## β-Si3N4(0001) with 6.0 NH2 and 6.0 NH per nm², reaction N-H* + N-Ga(NH2)2* → (N)2Ga(NH2)* + NH3 (condensation; following N-H* + GaMe3 → N-GaMe2* + CH4 and then N-GaMe2* + NH3 → N-GaMe(NH2)* + CH4 and then N-GaMe(NH2)* + NH3 → N-Ga(NH2)2* + CH4; the grafted Ga is bonded to one N and one NH2 of the surface), 1.50 nm² cell
r2SCAN+rVV10 results
remark: the saddle covers only part of the step; charges from the smooth valence density
Bader charge of the reacting Ga atom at the transition state: 1.70 e

## bare β-Ga₂O₃(010), reaction NH3 → NH2* + H* (dissociative adsorption), 1.37 nm² surface cell
r2SCAN+rVV10 results
Bader charge of the reacting Ga atom at the transition state: 1.91 e
Bader charge of the reacting O atom at the transition state: -1.27 e
Bader charge of the reacting N atom at the transition state: -1.37 e
Bader charge of the reacting H atom at the transition state: 0.62 e

## pristine GaSb(110), etch step NF3(g) → F (on 1 Ga) + NF2 (on 1 Sb) (NF3 breaking its N-F bond), 1.58 nm² surface cell
r2SCAN+rVV10 results
remark: charges from the smooth valence density
Bader charge of the reacting Ga atom at the transition state: 0.45 e
Bader charge of the reacting N atom at the transition state: 0.84 e
Bader charge of the reacting F atom at the transition state: -0.41 e